{"compound": "SnRhZrLi", "space_group": "F-43m", "system": "(110)-oriented surface, 9.0 Å thick film", "method": "DFT (LDA)", "remark": "doubtful: it includes the strain energy of another functional's geometry", "E_surf [J/m²]": 1.85}